Simulation summary

We ran r²SCAN+rVV10 on F/Au(111) with 10.3 F atoms nm⁻² adsorbed on the originally clean surface (0.87 nm^2 surface supercell) (remark: a rebuilt layer, which a real surface needn't reach; this method missed its lab check on level shifts) and found that its surface work function is 6.79 eV and its work function change upon surface modification is 1.51 eV.